DFT results

Formula & Space group & System & Functional & Remark & Result \\
\hline
SrTiSi2O7 & Cmcm & Fe substituting for Si, 1 in 8 & DFT-r2SCAN & - & net spin magnetisation per cell 4 Bohr magnetons; largest local spin magnetic moment μ$_{spin}$ 3.031 Bohr magnetons \\
AcOBr (actinium oxybromide) & P4/nmm & Se-on-Br substitution (SeBr), 25% Se-doped & MS1 & - & net spin magnetisation per cell 1 Bohr magnetons; largest local spin magnetic moment μ$_{spin}$ 0.474 Bohr magnetons \\
Y$_{2}$I$_{3}$ & C2/m & Zr-on-Y substitution (ZrY) (9-fold site), 1 out of 12 & rVV10 & - & net spin magnetisation per cell 1 Bohr magnetons; largest local spin magnetic moment μ$_{spin}$ 0.666 Bohr magnetons \\
Na$_{2}$PdO$_{3}$ & C2/m & neutral Pd monovacancy (VPd), 36-atom supercell & DFT-r2SCAN & - & net spin magnetisation per cell 4 Bohr magnetons; largest local spin magnetic moment μ$_{spin}$ 0.560 Bohr magnetons \\
InAlN2 & Cm & neutral In vacancy (site 2 of 3), 32-atom cell & DFT (LDA) & - & net spin magnetisation per cell 3 Bohr magnetons; largest local spin magnetic moment μ$_{spin}$ 0.791 Bohr magnetons \\
CuMn2S4 & Fd-3m & N substituting for S, 12.5% N & DFT-HSE06 & - & net spin magnetisation per cell 13 Bohr magnetons; largest local spin magnetic moment μ$_{spin}$ 3.539 Bohr magnetons \\
Cu$_{2}$B$_{2}$S$_{3}$Se & C2 & Pd-on-Cu substitution (PdCu), 1 out of 8 & optPBE-vdW & doubtful: the moment doesn't fit the electron count, so bands are partly filled on this k-mesh & net spin magnetisation per cell 0.888 Bohr magnetons; largest local spin magnetic moment μ$_{spin}$ 0.351 Bohr magnetons \\
wurtzite cadmium(II) selenide & - & Nb-on-Cd substitution (NbCd), 5.56% Nb-doped & DFT-r2SCAN & doubtful: the moment doesn't fit the electron count, so bands are partly filled on this k-mesh & net spin magnetisation per cell 2.752 Bohr magnetons; largest local spin magnetic moment μ$_{spin}$ 1.723 Bohr magnetons \\
ScTi$_{2}$VO$_{6}$ & R3 & neutral Ti self-interstitial (Ti$_\text{i}$), 40-atom supercell & HSE03 & doubtful & net spin magnetisation per cell 4 Bohr magnetons; largest local spin magnetic moment μ$_{spin}$ 2.434 Bohr magnetons \\
YHBrI & - & neutral Br monovacancy (VBr) in a sheet, 36-atom supercell & DFT (LDA) & - & net spin magnetisation per cell 1 Bohr magnetons \\
K$_{3}$NiO$_{2}$ & P4$_{2}$/mnm & neutral K monovacancy (VK) (12-fold site), 24-atom supercell & r2SCAN+rVV10 & - & net spin magnetisation per cell 5 Bohr magnetons; largest local spin magnetic moment μ$_{spin}$ 1.083 Bohr magnetons \\
zinc orthosilicate-II & - & Pt-on-Si substitution (PtSi), 1 out of 4 & TASK & - & net spin magnetisation per cell 1.998 Bohr magnetons; largest local spin magnetic moment μ$_{spin}$ 0.976 Bohr magnetons \\
MgCd$_{5}$Te$_{6}$ & P2 & neutral Mg self-interstitial (Mg$_\text{i}$), 24-atom supercell & DFT (LDA) & doubtful & net spin magnetisation per cell 0.000 Bohr magnetons \\
RhSbS$_{3}$ & - & Ni-on-Rh substitution (NiRh) in a sheet, 1 out of 8 & HISS & doubtful & net spin magnetisation per cell 3 Bohr magnetons \\
Ca$_{2}$PbI$_{6}$ & P$\bar{3}$1m & neutral I monovacancy (VI), 27-atom supercell & rVV10 & - & net spin magnetisation per cell 1 Bohr magnetons; largest local spin magnetic moment μ$_{spin}$ 0.309 Bohr magnetons \\
NaLa2RuO6 & P21/c & Mg substituting for Na, 1 in 4 & SCAN+rVV10 & not the ground state & net spin magnetisation per cell 11 Bohr magnetons; largest local spin magnetic moment μ$_{spin}$ 1.967 Bohr magnetons \\
BeV$_{2}$O$_{6}$ & C2 & neutral vanadium self-interstitial, 36-atom supercell & DFT-PBEsol & - & net spin magnetisation per cell 5 Bohr magnetons \\
Rb4HCl2Br & P2/m & neutral Rb vacancy (next to 2 Br, 3 Cl and 1 H), 32-atom cell & r2SCAN+D3(BJ)-ATM & - & net spin magnetisation per cell 1 Bohr magnetons; largest local spin magnetic moment μ$_{spin}$ 0.374 Bohr magnetons \\
alpha-V2O5 & Pmmn & Mg substituting for V, 12.5% Mg & DFT-r2SCAN & doubtful: the cell's symmetry or starting geometry may have kept it from a lower structure & net spin magnetisation per cell 3 Bohr magnetons; largest local spin magnetic moment μ$_{spin}$ 1.767 Bohr magnetons \\
AcSCl & F$\bar{4}$3m & Se-on-Cl substitution (SeCl), 1 out of 16 & DFT-r2SCAN & - & net spin magnetisation per cell 1 Bohr magnetons; largest local spin magnetic moment μ$_{spin}$ 0.363 Bohr magnetons \\
Ca4Al5NiO13 & P1 & far pair & DFT-PBEsol & - & net spin magnetisation per cell 6 Bohr magnetons; largest local spin magnetic moment μ$_{spin}$ 1.827 Bohr magnetons \\
LaAuS$_{2}$ & Pbcm & neutral Cu interstitial (Cu$_\text{i}$), 32-atom supercell & DFT-r2SCAN & doubtful & net spin magnetisation per cell 0.000 Bohr magnetons; largest local spin magnetic moment μ$_{spin}$ 0.000 Bohr magnetons \\
cubic rubidium magnesium trichloride & - & neutral Cl monovacancy (VCl), 40-atom supercell & DFT (LDA) & doubtful & net spin magnetisation per cell 0.000 Bohr magnetons; largest local spin magnetic moment μ$_{spin}$ 0.000 Bohr magnetons \\
Nb$_{2}$FePtSn$_{2}$ & I$\bar{4}$2d & neutral Nb monovacancy (VNb), 24-atom supercell & DFT-PBEsol & doubtful: the moment doesn't fit the electron count, so bands are partly filled on this k-mesh & net spin magnetisation per cell 1.323 Bohr magnetons; largest local spin magnetic moment μ$_{spin}$ 0.902 Bohr magnetons \\